Simulation summary

DFT (r2SCAN) gives interstitial beryllium (Beᵢ) diffusion in gallium nitride (GaN) (path: the lowest for long-range travel within one plane, charge +2) (remark: a rival form or path lies close; not checked against measurements) a lowest principal value of the elastic dipole difference, saddle point minus orientation-averaged ground state (positive = expansive) of -1.3 eV, an intermediate principal value of the saddle-point elastic dipole tensor relative to the orientation-averaged ground state (positive = expansive) of -1.3 eV and a largest principal value of the saddle-point elastic dipole tensor relative to the orientationally averaged ground-state dipole tensor (positive for lattice expansion) of 0.6 eV.